With r2SCAN+rVV10, we obtain for Mg1 Te3 Zn2 in Cc, monoclinic an average electron effective mass of 0.16 m_0.
Calculations on Ag2 Fr1 Rb1 Te2 in P-3m1, trigonal with r2SCAN+rVV10 yield an average electron effective mass of 0.12 m_0.